[r2SCAN+D3(BJ)] HfSi₂C₃(100) slab (Imm2), film 4.8 angstroms in thickness: ionization potential = 4.33 eV
[r2SCAN] SrScAgSSe₂(110) slab (Cmcm), film 11.5 angstroms in thickness: ionization potential = 5.08 eV
[LDA] ordered Ga₀.₅Al₀.₅Bi(11-20) slab (R3m), film 4.5 angstroms in thickness: ionization potential = 4.58 eV
[rVV10] Sn₂TeS₆ (P-31m), 2D form, number of layers: 2: ionization potential = 6.29 eV
[rVV10] ordered InSe₀.₅S₀.₅ (P6₃mc), 2D form, number of layers: 2: ionization potential = 5.87 eV
[HLE16] K₃Cl₂I(11-20) slab (P-3m1), film 9.2 angstroms in thickness: ionization potential = 6.29 eV
[HSE06+D3(BJ)] HfSeTe (C2/m), 2D form, number of layers: 2 (remark: doubtful: this k-mesh is coarse for a metal): ionization potential = 5.22 eV
[HSE06] BeCdSe2 (Pmn21), (100) surface, 11.7 Å film: ionization potential = 6.39 eV